{"formula": "BaNd2CoO5", "sg": "Immm", "xc": "r2SCAN, with HSE06's ε∞", "highest vibration at Γ, with the longitudinal shift [cm⁻¹]": 747}
{"formula": "WNiO4", "sg": "P2/c", "xc": "r2SCAN+U, with HSE06's ε∞", "highest vibration at Γ, with the longitudinal shift [cm⁻¹]": 902}
{"formula": "NbNpO4", "sg": "C2/c", "xc": "r2SCAN, with HSE06's ε∞", "highest vibration at Γ, with the longitudinal shift [cm⁻¹]": 785}
{"formula": "VCu3O6", "sg": "Cmc21", "xc": "r2SCAN, with HSE06's ε∞", "highest vibration at Γ, with the longitudinal shift [cm⁻¹]": 985}